Computed values

rhombohedral Sn3TeS8 in #166 | r2SCAN+rVV10 | CBM effective mass 0.44 m_0
trigonal V2PmCs3O8 in #164 | r2SCAN | CBM effective mass 1.30 m_0